{"compound": "ζ′-Au5Sn", "method": "rev-vdW-DF2", "DOS within ~0.4 eV of EF [states/eV per atom]": 0.283}
{"compound": "(10-10)-oriented TiRu3Al2 surface", "space_group": "P-3m1, trigonal", "system": "film thickness 11.1 Å", "method": "PBEsol", "DOS within ~0.2 eV of EF [states/eV per atom]": 0.681}